DFT results

## ScCr2C2 [#70]
r2SCAN results
states at the Fermi level: 0.40 per eV per atom

## CaYPd2Ga2 [P-3m1]
r2SCAN results
electrons per atom (filled shells, Ga 4p): 2.4
band centre from the Fermi level (filled shells, Ga 4p): -2.21 eV

## Fe3Rh [#123]
r2SCAN results
resistivity times mean free path along worst axis: 15.5 ×10⁻¹⁶ Ω m²
spin polarisation of current: 58 %

## Na5CuO2(OH)2 [Pnma]
r2SCAN results
energy above hull: 0.0 meV/atom
cohesive energy: 3.45 eV/atom
density: 2.60 g/cm³